Computed values

H3CuZnO3Cl (space group P21/m, #11), neutral vacancy on the H sublattice (site 1 of 2), 36-atom cell, from the pure elements by HSE06 (remark: doubtful: it includes the strain energy of another functional's geometry) => E_f 2.96 eV
Sc3ZrSb2 (space group P-4m2), neutral Sb-on-Sc antisite (5-fold site), 24-atom cell, from the pure elements by MACE-MPA-0 (machine-learned potential) => E_f 2.11 eV
GaBP2 (space group Pmc21), neutral Ga interstitial, 32-atom cell, from the pure elements by r²SCAN+D3(BJ)-ATM => E_f 3.94 eV
RhNi4CuAl6 (space group Amm2, #38), neutral Ni-on-Al antisite defect (next to 6 Al, 6 Ni and 2 Rh), 24-atom cell, from the pure elements by optB86b-vdW (remark: doubtful: it includes the strain energy of another functional's geometry) => E_f 1.15 eV